formula  symmetry  system  method  remark  result
elementary step RhCl(CO)2* → RhCl(CO)* + CO* on Rh(111) at an Si precoverage of 9.9 nm⁻²  -  1.01 nm² cell  harmonic transition-state theory on optB88-vdW//rev-vdW-DF2  the same calculation in rev-vdW-DF2 missed its lab check on clean surfaces' barriers; may be too fast, as any rise to the separated fragments isn't counted  common logarithm of the reaction probability per molecule striking the surface from the gas at 300 °C 0.0
polar Pca2₁ ZrO2 containing Sm on 12.5% of cation sites together with compensating O-site vacancies on 3.12% of O sites  -  stress-free, one quasi-random Zr28Sm4O62 cell  r2SCAN+rVV10  a more distorted form of the stress-free polar phase is lower  direction-averaged clamped-strain static permittivity 27.7; static dielectric constant along the long a axis at fixed strain 21.0; static relative permittivity ε_r along the b axis at constant strain 26.9; ε_c at fixed strain (static, polar axis) 35.2
wurtzite ZnO with Mg on 16.7% of the cation sites  -  (0001) film at -1% biaxial strain, one quasi-random Zn40Mg8O48 cell, single domain  r2SCAN+rVV10  not checked against measurements  C11 212 GPa; C12 133 GPa; C13 118 GPa; C33 233 GPa; C44 36 GPa
cubic AsIn  F-43m  Cr_{In} center  r2SCAN+rVV10 with HSE06 band edges  this method missed its lab check on levels  0–0 transition energy for hole capture starting from charge state 0 0.24 eV; relaxation energy for hole capture in charge state 0 0.12 eV; mean phonon energy ħω for hole capture at q = 0 18 meV; lower-bound estimate of the Huang–Rhys parameter S for hole trapping in charge state 0 6.5; classical barrier for nonradiative hole capture in charge state 0 0.03 eV
monoclinic P21/c Hf0.5Zr0.5O2 with 9.38% cation-site Mg doping and 4.69% of O sites vacant for charge compensation  -  stress-free, one quasi-random Zr15Hf14Mg3O61 cell  r2SCAN  -  direction-averaged clamped-strain static permittivity 17.7; lowest principal low-frequency permittivity at constant strain, electronic plus ionic 15.5; intermediate principal low-frequency dielectric constant at constant strain, ionic plus electronic 18.6; largest eigenvalue of the static dielectric tensor at fixed strain 19.1
gas-phase DEA channel SiH3(OCH2CF3) + e⁻ → SiH3 + OCH2CF3⁻  -  -  ωB97M-V//ωB97X-D3(BJ)  not checked against measurements  thermochemical reaction threshold ΔE(0 K) 2.31 eV
monoclinic P21/c ZrO2 with 3.12% cation-site Ca doping and 1.56% of O sites vacant for charge compensation  -  clamped to the polar phase's (001) plane at +3% biaxial strain, in its own lowest orientation, one quasi-random Zr31CaO63 cell  r2SCAN+rVV10  not checked against measurements  shortest pseudocubic lattice parameter 5.124 Å; middle pseudocubic lattice parameter 5.217 Å; max(a_pc, b_pc, c_pc) 5.431 Å
reaction Al(iPr-amd)(CH3)2* → Al(CH3)2* + iPr-amd* on Al-terminated θ-CuAl2(001)  -  iPr-amd: N,N'-diisopropylacetamidinate  RPBE//rev-vdW-DF2  this method puts whole depositions too far uphill  surface reaction energy ΔE, each adsorbate in its own cell -0.82 eV
a-In–Ga–Zn–O with cation ratio In:Ga:Zn = 5:1:6  -  O atom (bonded to 2 In and 2 Zn; 2.70 Å from the defect) at an O vacancy holding one H (charge +1; as H on metal; the missing O was bonded to 2 In and 2 Zn; nearest metals Zn at 1.9 Å, In at 2.0 Å, In at 2.2 Å, Zn at 2.4 Å and Zn at 3.0 Å)  LAK on r2SCAN geometries  such values missed their lab check; a learned potential made the glass; the sign means little, as η is near 1  ¹⁷O quadrupole coupling constant (C_Q) 1.69 MHz
otherwise hydrogen-covered Si0.25Ge0.75(001)-(2×1) surface  -  reaction SiH2Cl2(g) → SiH2Cl* + Cl* (dissociative adsorption) at the two atoms of one dimer (bare Si and bare Si), 2.51 nm² cell  r2SCAN+rVV10  one random arrangement of the alloy  ZPE correction to the activation barrier, relative to the adsorbed state -0.01 eV; ZPE contribution to the saddle-point energy relative to the separated reactants 0.00 eV; zero-point vibrational energy (ZPVE) correction to the adsorption energy of the reactant before it reacts 0.01 eV; ZPE correction to the reaction energy, separated reactants → product 0.02 eV
gaseous CHCHCN  -  -  ωB97M-V//ωB97X-D3(BJ)  not checked against measurements  adiabatic ionisation potential (AIP) for forming the rearranged cation 8.84 eV
wurtzite-structure AlN with 33.3% of its cation sites occupied by La  -  (0001) film at +1% biaxial strain, one quasi-random Al32La16N48 cell  LDA  not checked against measurements  longitudinal bulk acoustic wave velocity along the c axis, open circuit 7.00 km/s
gas-phase dissociative attachment (e + Co(NH2) → NH2 + Co⁻)  -  -  CCSD(T)//ωB97X-D3(BJ)  not checked against measurements  thermochemical reaction threshold ΔE(0 K) 1.89 eV
unsupported 5-cation-layer Hf0.5Zr0.5O2 (101) slab cleaved from the tetragonal P42/nmc phase  -  indexed on a 3.6 × 3.6 × 5.2 Å cell, Hf and Zr in alternate planes, with 3 H2O taken up on each face per 45 Å² cell  r2SCAN+rVV10  not checked against measurements; it may have no barrier to the lower form; sensitive to the arrangement of H; only metastable  cation interlayer distance d_1,2, counted from the higher-vacuum-level face 3.036 Å; cation interlayer distance d_2,3, counted from the higher-vacuum-level face 2.976 Å; cation interlayer distance d_3,4, counted from the higher-vacuum-level face 2.974 Å; cation interlayer distance d_4,5, counted from the higher-vacuum-level face 3.009 Å
Mo_W substitutional defect in amorphous Ru46W28N26  -  mean over sites  RPBE on r2SCAN geometries  not checked against measurements; a learned potential made the glass; only 2 sites gave a value  substitution energy with bulk Mo and bulk W as reference states -0.10 eV
e + VO2Cl → Cl + VO2+ + 2e (dissociative ionization, gas phase)  -  -  r2SCAN-D4//ωB97X-D3(BJ)  not checked against measurements  thermochemical reaction threshold ΔE(0 K) 13.03 eV
hcp-Ru STGB (10-12)[1-210] with Ti solute  -  one solute atom per 0.69 nm²  PBEsol  only its sign in r2SCAN was checked against measurements  Rice-Wang embrittlement energy per solute atom, signed negative for embrittlers and positive for cohesion enhancers, solute at its lowest-energy site on either fracture surface -0.26 eV
R3m phase of InGaZnO4 with lutetium impurities occupying 6.25% of the zinc lattice sites (7.7×10²⁰ per cm³)  -  crystal with Ga and Zn in separate layers, periodic array of neutral dopants, at the undoped r2SCAN lattice, no spin-orbit coupling  TASK on r2SCAN geometries  the same calculation in HSE06 missed its lab check  shift of the absorption onset to higher energy on filling the rigid bands of the undoped host with as many electrons 0.922 eV; electron optical mass (pristine host, rigid-band model, same carrier concentration) 0.402 m0; rigid-band unscreened plasma energy of the pristine host at equal electron density 1.62 eV
the gas-phase reaction CrO2Et2 → CrO2HEt + C2H4  -  -  transition-state theory on ωB97M(2)//ωB97M-V  not checked against measurements  log10 of the HPL rate constant k∞ in s⁻¹ at 200 °C -0.6; log10 of the HPL rate constant k∞ in s⁻¹ at 300 °C 1.9; log10 of the HPL rate constant k∞ in s⁻¹ at 400 °C 3.6
SiC  F-43m  In on Si's site at the antiphase boundary on (110), after sliding sideways from the ideal structure, charge -1  HSE06 on r2SCAN geometries  not checked against measurements; the reference site may not be converged  E_seg at the site nearest the fault plane, negative for binding 0.328 eV; E_seg at the most stable site near the fault, negative for binding -0.241 eV
HCHO adsorbed on the MeCp-precovered Ir(111) surface (1.9 MeCp/nm²)  -  1.61 nm² cell  optB88-vdW//rev-vdW-DF2  the same calculation in rev-vdW-DF2 missed its lab check on clean surfaces; an adsorbed state may be short-lived; the clean surface's cell may differ in width  ΔΔE_ads vs. clean surface (positive = weaker binding) 0.04 eV
Ca2GeIn2Sr  Cmcm  r2SCAN structure, axes a < b < c  HSE06 + Boltzmann transport with a constant relaxation time  the same calculation in r2SCAN missed its lab check on Hall coefficients for a constant mean free path; so anisotropic that a polycrystal's value can lie far from the mean  295 K ordinary Hall coeff. (low field, B along a, − for electrons, + for holes) 19.1 ×10⁻¹⁰ m³/C; ordinary Hall coefficient R_0 at 295 K in a weak field parallel to b (negative for electron-like carriers) -4.19 ×10⁻¹⁰ m³/C; normal Hall coefficient at 295 K in a weak magnetic field parallel to c (negative for n-type conduction) -10.8 ×10⁻¹⁰ m³/C; direction-averaged initial slope dρ_H/dB of the ordinary Hall resistivity at 295 K (negative if electron-like) 1.36 ×10⁻¹⁰ m³/C
zinc-blende ZnSe  F-43m  Ag on Zn's site  HSE06  -  zero-phonon line energy E_ZPL for capture of an electron by the defect with charge 0 1.94 eV; Franck–Condon relaxation energy on electron trapping by the 0 charge state 0.18 eV; average phonon energy for electron capture in charge state 0 24 meV; Huang–Rhys factor S (lower bound, electron capture, q = 0) 7.3; classical nonradiative multiphonon (NMP) barrier for electron capture in charge state 0 4.42 eV; free-to-bound emission peak (radiative electron capture, initial q = 0) 1.76 eV
Ge-Ge bond cleavage by HCl in the germanium cluster model GeH2(GeH3)-GeH3 in water  -  3 further explicit waters, etchant at 1 mol/L, its parts already together, direct path with no adduct  LC-ωPBE-D3(BJ)/SMD//B3LYP-D4  this method missed its lab check  free energy of the pre-reaction complex with respect to the isolated reactants at 25 °C 23.8 kJ/mol; activation free energy with respect to the isolated reactants at 25 °C (Ge–Ge scission with Ge–Cl formation and 2 H transfers) 150.2 kJ/mol; ΔG_PC relative to isolated reactants (T = 25 °C) 16.1 kJ/mol